Simulation summary

We ran r²SCAN on tin at the silicon position complexed with interstitial hydrogen (Sn_Si–H_i) in low quartz (silica) (in the q = -1 charge state) (remark: such values missed their lab check) and found that its initial-state ΔBE(O 1s) vs. defect-free crystal (single atom at r = 4.2 Å from defect center) is -0.65 eV and its initial-state ΔBE(O 1s) vs. defect-free crystal (single atom at r = 4.4 Å from defect center) is -0.53 eV.
When fluorine at the oxygen position complexed with fluorine at the oxygen position (FO–FO) in alpha-aluminum oxide (R-3c) (in the q = -2 charge state) is calculated with r²SCAN (remark: such values missed their lab check), the initial-state ΔBE(O 1s) vs. defect-free crystal (single atom at r = 4.1 Å from defect center) is -1.61 eV and the initial-state ΔBE(O 1s) vs. defect-free crystal (single atom at r = 4.8 Å from defect center) is -1.09 eV.
We ran r²SCAN on fluorine at the oxygen position complexed with a hafnium-site vacancy (FO–VHf) in monoclinic hafnia (P21/c) (net charge -3, at the O lattice position having 3 Hf atoms 2.04 to 2.14 Å away) (remark: such values missed their lab check) and found that its initial-state ΔBE(O 1s) vs. defect-free crystal (single atom at r = 2.3 Å from defect center) is -1.14 eV, its initial-state O 1s BE shift vs. pristine bulk (one atom at 2.4 Å from the defect center, lower-valued of 2 distinct environments there) is -1.44 eV, its initial-state O 1s core-level binding energy shift relative to the pristine crystal for an atom 2.4 Å from the defect center (higher value of 2 inequivalent site types at that distance) is -1.32 eV, its initial-state ΔBE(O 1s) vs. defect-free crystal (single atom at r = 2.8 Å from defect center) is -1.37 eV, its initial-state ΔBE(O 1s) vs. defect-free crystal (single atom at r = 3.0 Å from defect center) is -1.31 eV and its initial-state ΔBE(O 1s) vs. defect-free crystal (single atom at r = 3.1 Å from defect center) is -0.44 eV.